{"compound": "Pb3GeSe4", "system": "sheet", "method": "PBEsol", "remark": "doubtful", "IP [eV]": 3.85}
{"compound": "HfSSe", "system": "sheet, +2.25% biaxial strain in its plane", "method": "rSCAN", "remark": "doubtful", "IP [eV]": 6.35}